* tetragonal NbW7 (space group P-4m2), [100] axis strained uniaxially by +0.8%: GFN1-xTB (tight binding) energy relative to the unstrained cell 2.191 meV/atom, uniaxial stress, positive in tension 4.832 GPa
* orthorhombic perovskite BaO3Ti, +1.5% (010) biaxial strain, out-of-plane dimension fixed: DFT (PBEsol) energy relative to the unstrained cell 5.516 meV/atom, mean in-plane stress, positive in tension 4.838 GPa